formula & symmetry & theory & result \\
\hline
Nb$_{4}$Ru & C2/m & DFT (r2SCAN) & avg. Bader charge (Nb) 0.31 e; avg. Bader charge (Ru) -1.22 e \\
Mn$_{6}$NiPdN$_{2}$ & P4/mmm & DFT (r2SCAN) & DOS at the Fermi level 0.45 per eV per atom \\
Na2MnCl4 & Pbam & r2SCAN+U & principal EFG component V$_{zz}$ at the Na site -0.44 ×10²¹ V/m²; asymmetry parameter η of the Na EFG tensor 1; modulus of the sodium nuclear quadrupole coupling e²Qq/h 1.11 MHz; highest nuclear quadrupole resonance frequency of sodium 0.643 MHz; principal EFG component V$_{zz}$ at the Mn site -2.34 ×10²¹ V/m²; asymmetry parameter η of the Mn EFG tensor 0.59 \\
Ba$_{2}$(C$_{3}$O$_{3}$N$_{3}$)(OCN) & P$\bar{1}$ & DFT (r2SCAN) & stiffness matrix element C$_{11}$ 108 GPa; stiffness matrix element C$_{12}$ 38.1 GPa; stiffness matrix element C$_{13}$ 30.1 GPa; stiffness matrix element C$_{22}$ 111 GPa; stiffness matrix element C$_{23}$ 29.1 GPa; stiffness matrix element C$_{33}$ 51.5 GPa \\